With DFT-PBE, we obtain for a free-standing 2D crystal of tin hydride Sn$_{3}$H (Br-terminated in place of the outermost H) an average nearest-neighbor distance of 2.691 angstrom, a height difference Δz between the highest and lowest atoms of 13.53 angstrom and a nearest-neighbour distance from a substitution site to the rest of the slab of 2.516 angstrom.
With DFT-PBE, we obtain for the (100) surface of Cu3Al4 [C2/m] (17.4 Å film) an average nearest-neighbor distance of 2.585 angstrom, a vertical distance between the film's topmost and bottommost nuclei of 16.76 angstrom and a shortest interatomic contact of 2.517 angstrom.
With DFT-PBE, we obtain for the (10-10) surface of TaNb2N3 [P-62m] (4.5 Å film) an average nearest-neighbor distance of 2.028 angstrom, a vertical distance between the film's topmost and bottommost nuclei of 2.964 angstrom and a shortest interatomic contact of 1.986 angstrom.
With DFT-PBEsol, we obtain for a (001) slab of tantalum nitride Ta$_{3}$N$_{5}$ [Cmcm] (slab thickness = 5.1 Å) an average nearest-neighbor distance of 1.929 angstrom, a vertical distance between the film's topmost and bottommost nuclei of 4.089 angstrom and a shortest interatomic contact of 1.874 angstrom.
With DFT-PBE, we obtain for a (110) slab of LaB$_{5}$P [P4mm] (slab thickness = 8.9 Å) an average nearest-neighbor distance of 1.867 angstrom, a vertical distance between the film's topmost and bottommost nuclei of 7.446 angstrom and a shortest interatomic contact of 1.626 angstrom.
With DFT-PBEsol, we obtain for the (11-20) surface of PdNi [R-3m] (6.6 Å film) an average nearest-neighbor distance of 2.479 angstrom, a vertical distance between the film's topmost and bottommost nuclei of 5.323 angstrom and a shortest interatomic contact of 2.369 angstrom.
With DFT-PBEsol, we obtain for a (010) slab of ordered PbSe$_{0.4}$Te$_{0.6}$ [C2/m] (slab thickness = 6.3 Å) an average nearest-neighbor distance of 2.897 angstrom, a vertical distance between the film's topmost and bottommost nuclei of 3.438 angstrom and a shortest interatomic contact of 2.777 angstrom.
Calculations on a (110) slab of NbW$_{4}$ intermetallic [I4/mmm] (slab thickness = 6.7 Å) with DFT-r2SCAN yield an average nearest-neighbor distance of 2.690 angstrom, a vertical distance between the film's topmost and bottommost nuclei of 4.643 angstrom and a shortest interatomic contact of 2.659 angstrom.
With DFT-PBEsol, we obtain for a (010) slab of In$_{5}$Sn intermetallic [C2/m] (slab thickness = 6.8 Å) (remark: doubtful) an average nearest-neighbor distance of 3.177 angstrom.
Calculations on a (100) slab of Cu$_{2}$NI [I$\bar{4}$m2] (slab thickness = 5.3 Å) with DFT (LDA) yield an average nearest-neighbor distance of 1.963 angstrom, a vertical distance between the film's topmost and bottommost nuclei of 5.648 angstrom and a shortest interatomic contact of 1.775 angstrom.
Calculations on a (110) slab of MnFe$_{2}$Co intermetallic [P4mm] (slab thickness = 5.9 Å) with DFT-PBEsol yield an average nearest-neighbor distance of 2.367 angstrom, a vertical distance between the film's topmost and bottommost nuclei of 4.132 angstrom and a shortest interatomic contact of 2.324 angstrom.
Calculations on a (001) slab of FeB-type MnB (slab thickness = 4.1 Å) with DFT-PBE (remark: doubtful) yield an average nearest-neighbor distance of 1.880 angstrom, a vertical distance between the film's topmost and bottommost nuclei of 2.952 angstrom and a shortest interatomic contact of 1.656 angstrom.
Calculations on a (010) slab of tungsten vanadium oxide WVO$_{4}$ [Cmmm] (slab thickness = 3.4 Å) with DFT-PBE yield an average nearest-neighbor distance of 1.942 angstrom, a vertical distance between the film's topmost and bottommost nuclei of 2.600 angstrom and a shortest interatomic contact of 1.933 angstrom.
Calculations on the (11-20) surface of InGaAlN3 [P3m1] (6.5 Å film) with DFT-PBEsol yield an average nearest-neighbor distance of 1.894 angstrom, a vertical distance between the film's topmost and bottommost nuclei of 5.389 angstrom and a shortest interatomic contact of 1.808 angstrom.
Calculations on a (100) slab of zirconium platinum germanide ZrPtGe$_{2}$ [Pmn2$_{1}$] (slab thickness = 8.1 Å) with DFT-PBEsol yield an average nearest-neighbor distance of 2.591 angstrom, a vertical distance between the film's topmost and bottommost nuclei of 6.452 angstrom and a shortest interatomic contact of 2.479 angstrom.
Calculations on a (110) slab of HfTi$_{2}$N$_{2}$O [I4mm] (slab thickness = 4.3 Å) with DFT-PBEsol yield an average nearest-neighbor distance of 2.097 angstrom, a vertical distance between the film's topmost and bottommost nuclei of 2.473 angstrom and a shortest interatomic contact of 2.045 angstrom.